Compound; System; Method; Remark; Relative energy (polar Pca2_1 film = 0) [meV per formula unit]
Hf0.5Zr0.5O2 in the tetragonal P42/nmc structure with Ba replacing 3.12% of the cations, charge-balanced by vacancies on 1.56% of the O sites; clamped to the polar phase's (111) plane at -1% biaxial strain, in its own lowest orientation, one quasi-random Zr16Hf15BaO63 cell; DFT-r2SCAN; "the same calculation in r2SCAN+rVV10 missed its lab check; the tetragonal cell is distorted, and is tetragonal only on average"; 35.0
Hf0.5Zr0.5O2 in the tetragonal P42/nmc structure with Sr replacing 3.12% of the cations, charge-balanced by vacancies on 1.56% of the O sites; clamped to the polar phase's (111) plane at -1% biaxial strain, in its own lowest orientation, one quasi-random Zr16Hf15SrO63 cell; DFT (LDA); "the same calculation in r2SCAN+rVV10 missed its lab check; the tetragonal cell is distorted, and is tetragonal only on average"; 18.6
O-deficient, La-doped monoclinic ZrO2 (P21/c), 6.25% of cation sites holding La and 1.56% of O sites empty for charge neutrality; clamped to the polar phase's (111) plane at -3% biaxial strain, in its own lowest orientation, one quasi-random Zr30La2O63 cell; HSE06 on r²SCAN+rVV10 geometries; not checked against measurements; 14.2
HfO2 in the tetragonal P42/nmc structure with Y replacing 12.5% of the cations, charge-balanced by vacancies on 3.12% of the O sites; clamped to the polar phase's (001) plane at -2% biaxial strain, in its own lowest orientation, one quasi-random Hf28Y4O62 cell; DFT-r2SCAN; "the same calculation in r2SCAN+rVV10 missed its lab check; the tetragonal cell is distorted, and is tetragonal only on average"; -7.2
antipolar orthorhombic (Pbca) Hf0.5Zr0.5O2 with Zn on 3.12% of the cation sites and compensating vacancies on 1.56% of the O sites; clamped to the polar phase's (001) plane at -2% biaxial strain, in its own lowest orientation, one quasi-random Zr16Hf15ZnO63 cell; DFT-r2SCAN; not checked against measurements; -37.9
antipolar Pbca phase of ZrO2 with Er substituted on 6.25% of the cation sites and 1.56% of the O sites vacant for charge compensation; clamped to the polar phase's (001) plane at -2% biaxial strain, in its own lowest orientation, one quasi-random Zr30Er2O63 cell; DFT (LDA); not checked against measurements; -40.0
P42/nmc-phase Hf0.5Zr0.5O2 with 1.56% O-site vacancies left uncompensated; clamped to the polar phase's (111) plane at 0% biaxial strain, in its own lowest orientation, one quasi-random Hf16Zr16O63 cell; r²SCAN+rVV10; this method missed its lab check; 52.1
antipolar Pbca phase of ZrO2 with Ga substituted on 6.25% of the cation sites and 1.56% of the O sites vacant for charge compensation; clamped to the polar phase's (001) plane at 0% biaxial strain, in its own lowest orientation, one quasi-random Zr30Ga2O63 cell; DFT-PBEsol; not checked against measurements; 5.2
monoclinic HfO2 (P21/c) alloyed with Sn at 6.25% of the metal sites; clamped to the polar phase's (001) plane at +2% biaxial strain, in its own lowest orientation, one quasi-random Hf30Sn2O64 cell; DFT-PBEsol; not checked against measurements; -85.5
monoclinic (P21/c) HfO2 with Sr on 6.25% of the cation sites and compensating vacancies on 3.12% of the O sites; clamped to the polar phase's (001) plane at +2% biaxial strain, in its own lowest orientation, one quasi-random Hf30Sr2O62 cell; DFT-r2SCAN; not checked against measurements; -52.5
monoclinic (P21/c) HfO2 with Sc on 6.25% of the cation sites and compensating vacancies on 1.56% of the O sites; clamped to the polar phase's (111) plane at -2% biaxial strain, in its own lowest orientation, one quasi-random Hf30Sc2O63 cell; HSE06 on r²SCAN+rVV10 geometries; "not checked against measurements; the monoclinic phase is strongly distorted"; -26.1
antipolar orthorhombic (Pbca) ZrO2 with uncompensated vacancies on 1.56% of the O sites; clamped to the polar phase's (001) plane at -2% biaxial strain, in its own lowest orientation, Zr32O63 cell; r²SCAN+rVV10; not checked against measurements; -42.5
antipolar Pbca phase of HfO2 with Gd substituted on 6.25% of the cation sites and 1.56% of the O sites vacant for charge compensation; clamped to the polar phase's (111) plane at +1% biaxial strain, in its own lowest orientation, one quasi-random Hf30Gd2O63 cell; DFT (LDA); not checked against measurements; -10.1
polar orthorhombic (Pca21) ZrO2 with Ca on 6.25% of the cation sites and compensating vacancies on 3.12% of the O sites; clamped to the polar phase's (111) plane at 0% biaxial strain, in its own lowest orientation, one quasi-random Zr30Ca2O62 cell; DFT-r2SCAN; "not checked against measurements; the polar phase is strongly distorted; the best-oriented polar phase is strongly distorted"; 0.0
Ce-doped polar orthorhombic ZrO2 (Pca2₁) with Ce on 12.5% of cation sites; clamped to the polar phase's (111) plane at 0% biaxial strain, in its own lowest orientation, one quasi-random Zr28Ce4O64 cell; DFT (LDA); not checked against measurements; 0.0
antipolar Pbca phase of HfO2 with In substituted on 6.25% of the cation sites and 1.56% of the O sites vacant for charge compensation; clamped to the polar phase's (111) plane at +2% biaxial strain, in its own lowest orientation, one quasi-random Hf30In2O63 cell; r²SCAN+rVV10; not checked against measurements; -12.6
antipolar Pbca phase of Hf0.5Zr0.5O2 with Sr substituted on 6.25% of the cation sites and 3.12% of the O sites vacant for charge compensation; clamped to the polar phase's (111) plane at -2% biaxial strain, in its own lowest orientation, one quasi-random Hf15Zr15Sr2O62 cell; HSE06 on r²SCAN+rVV10 geometries; not checked against measurements; -24.0
Pca2₁ Hf0.5Zr0.5O2 with 12.5% Y on cation sites, compensated by vacancies on 3.12% of O sites; clamped to the polar phase's (001) plane at 0% biaxial strain, in its own lowest orientation, one quasi-random Hf14Zr14Y4O62 cell; HSE06 on r²SCAN+rVV10 geometries; not checked against measurements; 0.0
antipolar o-ZrO2 (Pbca) with Sn substituted at 6.25% of the cation sites; clamped to the polar phase's (001) plane at +2% biaxial strain, in its own lowest orientation, one quasi-random Zr30Sn2O64 cell; DFT-r2SCAN; not checked against measurements; -0.4
polar orthorhombic (Pca21) Hf0.5Zr0.5O2 with Y on 6.25% of the cation sites and Ta on 6.25% of the cation sites; clamped to the polar phase's (001) plane at +2% biaxial strain, in its own lowest orientation, one quasi-random Hf14Zr14Y2Ta2O64 cell; DFT-r2SCAN; not checked against measurements; -11.7
monoclinic Hf0.5Zr0.5O2 (P21/c) alloyed with Sn at 6.25% of the metal sites; clamped to the polar phase's (111) plane at 0% biaxial strain, in its own lowest orientation, one quasi-random Hf15Zr15Sn2O64 cell; r²SCAN+rVV10; "not checked against measurements; the monoclinic phase is strongly distorted"; 32.7
antipolar Pbca phase of HfO2 with La substituted on 6.25% of the cation sites and 1.56% of the O sites vacant for charge compensation; clamped to the polar phase's (001) plane at +1% biaxial strain, in its own lowest orientation, one quasi-random Hf30La2O63 cell; DFT-PBEsol; not checked against measurements; -12.1
ZrO2 in the tetragonal P42/nmc structure with Nd replacing 6.25% of the cations, charge-balanced by vacancies on 1.56% of the O sites; clamped to the polar phase's (111) plane at -2% biaxial strain, in its own lowest orientation, one quasi-random Zr30Nd2O63 cell; r²SCAN+rVV10; this method missed its lab check; -14.1
Pca2₁ ZrO2 with 6.25% Sr on cation sites, compensated by vacancies on 3.12% of O sites; clamped to the polar phase's (111) plane at 0% biaxial strain, in its own lowest orientation, one quasi-random Zr30Sr2O62 cell; DFT (LDA); not checked against measurements; 0.0